Simulation summary

With r2SCAN, we obtain for Sr2V2O7 (P-1) (at 600 K) a lattice thermal conductivity κL in the a direction of 1.4 W/(m·K), a κL along b of 1.1 W/(m·K) and a κph ∥ c of 1.0 W/(m·K).
With r2SCAN+U, we obtain for NiGeF6 (R-3) a first-neighbor distance r(Ge–F) of 1.80 angstrom and a first-neighbor distance r(Ni–F) of 2.01 angstrom.
With r2SCAN with spin–orbit coupling, we obtain for holes in CuInP2Se6 (P-31c) (remark: The undoped crystal's own electrons and holes change the coefficient by 10 μV/K or more up to 10¹⁹ per cm³ at 600 K and up to 10²⁰ at 900 K, and the second set's often at heavier doping and lower temperature too. Those values, of which some even have their sign reversed, hang on the gap, and on giving electrons and holes the same relaxation time. r2SCAN usually makes a gap too narrow. HSE06 gives these bands a gap of 1.22 eV) a 600 K Seebeck coefficient when doped to 1e+18 carriers per cubic centimeter of -270 μV/K, a 600 K Seebeck coefficient when doped to 1e+19 carriers per cubic centimeter of 503 μV/K, a 600 K Seebeck coefficient when doped to 1e+20 carriers per cubic centimeter of 379 μV/K and a 600 K Seebeck coefficient when doped to 1e+21 carriers per cubic centimeter of 185 μV/K.
With HSE06, we obtain for Li5NbO5 (C2/c) an ε_inf of 3.03, a refr. index of 1.74, a Δn of 0.071, a below-bandgap Fresnel reflectance of 0.073 and an electronic polarisability of 10.9 Å³ per formula unit.
With r2SCAN+U, we obtain for Sr2HoMoO6 (P21/c) a mean force-constant self-term for Sr of 101 N/m, a mean force-constant self-term for Ho of 271 N/m, a mean force-constant self-term for Mo of 481 N/m and a mean force-constant self-term for O of 169 N/m.
Calculations on Cd2OTe (I-42d) with r2SCAN yield a 298 K rms displacement ⟨u_c²⟩^(1/2) of cadmium atoms of 0.130 angstrom, an rms displacement of Cd perpendicular to c at 298 K of 0.133 angstrom, a 298 K rms displacement ⟨u_c²⟩^(1/2) of oxygen atoms of 0.105 angstrom, an rms displacement of O perpendicular to c at 298 K of 0.108 angstrom, a 298 K rms displacement ⟨u_c²⟩^(1/2) of tellurium atoms of 0.132 angstrom and an rms displacement of Te perpendicular to c at 298 K of 0.118 angstrom.
With r2SCAN+rVV10, we obtain for Cs2IrOCl5 (Cmcm) an O a-axis RMS displacement at 298 K of 0.219 angstrom, an rms displacement of O along the b axis at 298 K of 0.134 angstrom, a 298 K rms displacement ⟨u_c²⟩^(1/2) of oxygen atoms of 0.180 angstrom, a Cl a-axis RMS displacement at 298 K of 0.144 angstrom, an rms displacement of Cl along the b axis at 298 K of 0.180 angstrom and a 298 K rms displacement ⟨u_c²⟩^(1/2) of chlorine atoms of 0.162 angstrom.
With r2SCAN, we obtain for GeB3 (Imma) an εs of 11.8.
Calculations on Sr2ScTaS6 (P2_1/c) with r2SCAN with spin–orbit coupling (remark: The undoped crystal's own electrons and holes change the coefficient by 10 μV/K or more up to 10¹⁸ per cm³ at 900 K, and the second set's often at heavier doping and lower temperature too. Those values hang on the gap, and on giving electrons and holes the same relaxation time. r2SCAN usually makes a gap too narrow. HSE06 gives these bands a gap of 1.62 eV) yield a ni at 600 K of 1.2e+15 per cm³ and a ni at 900 K of 1.4e+17 per cm³.
Calculations on electrons in C12H10Br4Hg2N4 (P-1) with r2SCAN with spin–orbit coupling yield a 600 K Seebeck coefficient when doped to 1e+18 carriers per cubic centimeter of -719 μV/K, a 600 K Seebeck coefficient when doped to 1e+19 carriers per cubic centimeter of -521 μV/K, a 600 K Seebeck coefficient when doped to 1e+20 carriers per cubic centimeter of -322 μV/K and a 600 K Seebeck coefficient when doped to 1e+21 carriers per cubic centimeter of -115 μV/K.
Calculations on ZnPtTeO6 (P4_2nm) (at 300 K) with r2SCAN yield a lattice thermal conductivity κL in the a direction of 16 W/(m·K), a κL along b of 16 W/(m·K) and a κph ∥ c of 20 W/(m·K).
Calculations on Ho2CuGe4O12 (P-1) with r2SCAN yield a root-mean-square displacement of Ho along one axis at 298 K of 0.074 angstrom, a root-mean-square displacement of Cu along one axis at 298 K of 0.088 angstrom, a root-mean-square displacement of Ge along one axis at 298 K of 0.075 angstrom and a root-mean-square displacement of O along one axis at 298 K of 0.100 angstrom.